Computed values

Calculations on Pd(001) in contact with C54-structured TiSi$_{2}$(111) with r2SCAN+rVV10 (remark: this method failed its lab check) yield a work of separation of 4.37 J/m², a work of adhesion (at most twice the metal's surface energy) of 4.20 J/m² and a contact angle of 0 degrees.